compound; case; theory; remark; core-level W 4f7/2 binding energy (from the Fermi level, calibrated to one measured line) [eV]; core-level W 4f7/2 binding-energy shift (relative to the substrate's own line) [eV]
W(110), with half a layer of O in threefold hollows (2×1); "surface W atom (bonded to O and 10 W, and to Cl of the adsorbate; 1.2 Å below the adsorbate-free surface's top heavy atom; one of 3 alike) beside the adsorbed product of the step HfCl4 → HfCl3* + Cl*, coverage 0.88 per nm²"; RPBE ΔSCF on r2SCAN+rVV10 geometries; "its lab check passed, but had no case like this; the product may have lower forms"; 31.58; 0.19